First-principles data

* delafossite YCuO2 (R-3m): PET-OMat-S (machine-learned potential) volume 16 Å³/atom
* SrPtCuZn (R3m): MACE-MPA-0 (machine-learned potential) energy of formation -0.5 eV/atom